[HSE06+BSE] cristobalite-type PNO in I2_12_12_1, #24: electron–hole binding energy of the lowest direct excitonic state = 0.994 eV, first bright exciton energy EX = 6.220 eV, n_BSE(589 nm) = 1.859
[HSE06+BSE] trigonal K3ClBr2 in P-3m1, #164: electron–hole binding energy of the lowest direct excitonic state = 1.122 eV, first bright exciton energy EX = 4.495 eV, n_BSE(589 nm) = 1.754
[HSE06+BSE] trigonal TiAs2O6F2 in P-3m1, #164, using the HfAs2O6F2 cell parameters: electron–hole binding energy of the lowest direct excitonic state = 1.267 eV, n_BSE(589 nm) = 1.942
[HSE06+BSE] monoclinic LaVO4 in P2/c, #13, using the LaTaO4 cell parameters (remark: doubtful): electron–hole binding energy of the lowest direct excitonic state = 1.137 eV
[HSE06+BSE] orthorhombic WO2Cl2 in Pmc2_1, #26, -2% biaxial strain parallel to (100): electron–hole binding energy of the lowest direct excitonic state = 0.671 eV
[HSE06+BSE] monoclinic SrTa2O6 in C2/m, #12, using the CaTa2O6 cell parameters: electron–hole binding energy of the lowest direct excitonic state = 0.921 eV, first bright exciton energy EX = 5.008 eV, n_BSE(589 nm) = 2.051
[HSE06+BSE] trigonal HfW2O8 in P-3m1, #164, +0.8% biaxial strain parallel to (0001): electron–hole binding energy of the lowest direct excitonic state = 1.383 eV, first bright exciton energy EX = 4.069 eV, n_BSE(589 nm) = 1.985
[G0W0+BSE] monoclinic Rb4HCl2Br in P2/m, #10, -1% [100] uniaxial strain: electron–hole binding energy of the lowest direct excitonic state = 1.418 eV, first bright exciton energy EX = 5.135 eV, n_BSE(589 nm) = 1.626
[HSE06+BSE] cubic Cs2KSbF6 in Fm-3m, #225: electron–hole binding energy of the lowest direct excitonic state = 1.546 eV, first bright exciton energy EX = 3.914 eV, n_BSE(589 nm) = 1.709
[HSE06+BSE] rhombohedral Rb3ScCl6 in R-3, #148: electron–hole binding energy of the lowest direct excitonic state = 2.329 eV, first bright exciton energy EX = 3.963 eV, n_BSE(589 nm) = 1.742
[HSE06+BSE] cubic AgBC4N4 in P-43m, #215, +2.25% strain along [111], no Poisson relaxation: electron–hole binding energy of the lowest direct excitonic state = 1.891 eV, first bright exciton energy EX = 4.325 eV, n_BSE(589 nm) = 1.659
[HSE06+BSE] SrSc2ZrO6 in P-3m1: electron–hole binding energy of the lowest direct excitonic state = 0.699 eV, first bright exciton energy EX = 4.152 eV, n_BSE(589 nm) = 2.052
[HSE06+BSE] low quartz (SiO2): electron–hole binding energy of the lowest direct excitonic state = 1.150 eV, n_BSE(589 nm) = 1.603; vs experiment: exciton binding energy 0.6 eV (α-quartz, single crystal, approximate, absorption edge minus first exciton peak), refractive index 1.544 (quartz, at 589 nm, birefringent)
[HSE06+BSE] BaBiO2Cl in Cmcm: electron–hole binding energy of the lowest direct excitonic state = 0.863 eV, n_BSE(589 nm) = 2.141
[HSE06+BSE] tetragonal RbMgCsF4 in I4mm, #107, using the RbMgTlF4 cell parameters: electron–hole binding energy of the lowest direct excitonic state = 1.198 eV, first bright exciton energy EX = 7.658 eV, n_BSE(589 nm) = 1.583
[HSE06+BSE] rhombohedral ordered Sr0.5Ca0.5S in R-3m, #166, +2% biaxial strain parallel to (10-10): electron–hole binding energy of the lowest direct excitonic state = 0.395 eV, first bright exciton energy EX = 3.655 eV, n_BSE(589 nm) = 2.349